| Formula | Space group | Method | Remark | Result |
|---|---|---|---|---|
| InCrO<sub>3</sub> | R-3 | SevenNet-0 (machine-learned potential) | - | shear modulus (Hill average) 60.26 GPa; Young's modulus (Hill average) 162.7 GPa; elastic constant C11 276.2 GPa; elastic constant C12 162.8 GPa; elastic constant C13 132.3 GPa; elastic constant C33 231.0 GPa |
| BaCaCdAsBi | Cmc2<sub>1</sub> | PET-OMAD-S (machine-learned potential) | - | shear modulus (Hill average) 21.50 GPa; Young's modulus (Hill average) 54.11 GPa; Poisson's ratio (Hill average) 0.258; longitudinal speed of sound in a polycrystal 3.254 km/s; transverse speed of sound in a polycrystal 1.857 km/s; elastic Debye temperature 196.5 K |
| ordered Ba<sub>0.5</sub>Sr<sub>2.5</sub>Ti<sub>2</sub>O<sub>7</sub> | Cmmm | SevenNet-0 (machine-learned potential) | - | shear modulus (Hill average) 64.11 GPa; Young's modulus (Hill average) 165.6 GPa; highest zone-centre vibration of the computed cell 749.6 cm⁻¹; energy of mixing from Sr3Ti2O7 and Ba3Ti2O7 in the I4/mmm structure 3.098 meV/atom; Poisson's ratio (Hill average) 0.291; longitudinal speed of sound in a polycrystal 6.544 km/s |
| CaTi<sub>2</sub>In<sub>3</sub>Ga | Fmm2 | PET-OMat-S (machine-learned potential) | - | shear modulus (Hill average) 34.72 GPa; Young's modulus (Hill average) 88.36 GPa; highest zone-centre vibration of the computed cell 231.1 cm⁻¹; energy of mixing from CaTi2Ga4 and CaTi2In4 in the I4/mmm structure 15.43 meV/atom; Poisson's ratio (Hill average) 0.272; longitudinal speed of sound in a polycrystal 4.266 km/s |
| InRhCu<sub>10</sub> | Cm | PET-OMAD-S (machine-learned potential) | - | shear modulus (Hill average) 45.89 GPa; Young's modulus (Hill average) 125.0 GPa; highest zone-centre vibration of the computed cell 283.4 cm⁻¹; energy of mixing from RhCu5 and InCu5 in the Amm2 structure -47.98 meV/atom; Poisson's ratio (Hill average) 0.362; longitudinal speed of sound in a polycrystal 4.711 km/s |
| Ca<sub>4</sub>MgAg | P4/mmm | PET-OMAD-S (machine-learned potential) | - | shear modulus (Hill average) 13.03 GPa; Young's modulus (Hill average) 33.17 GPa; elastic constant C11 42.69 GPa; elastic constant C12 12.00 GPa; elastic constant C13 19.44 GPa; elastic constant C33 32.22 GPa |
| LaCo2SiP | I4mm | MACE-MPA-0 (machine-learned potential) | - | shear modulus (Hill average) 64.64 GPa; Young's modulus (Hill average) 163.4 GPa; elastic constant C11 237.5 GPa; elastic constant C12 72.85 GPa; elastic constant C13 90.92 GPa; elastic constant C33 115.6 GPa |
| Y<sub>8</sub>C<sub>3</sub>NSe<sub>4</sub> | R-3m | PET-MAD-S 1.6 (machine-learned potential) | - | shear modulus (Hill average) 75.37 GPa; Young's modulus (Hill average) 179.0 GPa; elastic constant C11 189.9 GPa; elastic constant C12 41.57 GPa; elastic constant C13 50.51 GPa; elastic constant C33 194.8 GPa |
| BeHg<sub>2</sub>Te<sub>3</sub> | Cmc2<sub>1</sub> | MACE-MPA-0 (machine-learned potential) | - | shear modulus (Hill average) 17.21 GPa; Young's modulus (Hill average) 45.18 GPa; Poisson's ratio (Hill average) 0.313; longitudinal speed of sound in a polycrystal 3.013 km/s; transverse speed of sound in a polycrystal 1.573 km/s; elastic Debye temperature 165.8 K |
| Rb3KCl8 | P1 | PET-MAD-S 1.6 (machine-learned potential) | - | shear modulus (Hill average) 4.53 GPa; Young's modulus (Hill average) 12.09 GPa; highest zone-centre vibration of the computed cell 389.3 cm⁻¹; energy of mixing from KCl2 and RbCl2 in the C2/m structure 3.002 meV/atom; Poisson's ratio (Hill average) 0.333; longitudinal speed of sound in a polycrystal 2.813 km/s |
| Ti<sub>2</sub>NiPd | Cmmm | EAM (force field) | doubtful: it relaxed to a cell whose proportions differ from the given one's by over 8% | shear modulus (Hill average) 31.64 GPa; Young's modulus (Hill average) 87.69 GPa; elastic constant C11 148.1 GPa; elastic constant C12 104.9 GPa; elastic constant C13 129.3 GPa; elastic constant C33 143.3 GPa |
| ordered Sr<sub>0.5</sub>Ca<sub>0.5</sub>CuAs | P-3m1 | SevenNet-0 (machine-learned potential) | - | shear modulus (Hill average) 24.06 GPa; Young's modulus (Hill average) 63.53 GPa; elastic constant C11 120.9 GPa; elastic constant C12 62.85 GPa; elastic constant C13 36.63 GPa; elastic constant C33 61.82 GPa |